Cs2BeGeSe4 (Fddd) was studied in r2SCAN+rVV10, where its absolute value of the nuclear quadrupole coupling constant of beryllium equals 0.029 MHz, its highest pure quadrupole resonance frequency of beryllium equals 0.015 MHz, its electric field gradient V_zz at Ge equals 0.46 ×10²¹ V/m², its EFG asymmetry parameter η at the Ge site equals 0.27, its absolute value of the nuclear quadrupole coupling constant of germanium equals 2.18 MHz and its highest pure quadrupole resonance frequency of germanium equals 0.362 MHz.